Calculated properties

| Compound | Case | Theory | Remark | Surface energy per unit area (mean of both faces, relative to the crystal and free HCl at 0 K) [J/m2] | Relative energy ΔE taking the bulk m-phase (P21/c) and isolated HCl at 0 K as zero [meV per cation] | Average adsorption energy E_ads per HCl molecule, referenced to the clean slab (negative if favourable) [eV] |
|---|---|---|---|---|---|---|
| m-HfO2 (110) slab in vacuum (P21/c, 8 cation layers) | HCl uptake: 1 per 38 Å² per face | r2SCAN on r2SCAN+rVV10 geometries | not checked against measurements | 0.63 | 186.6 | -2.438 |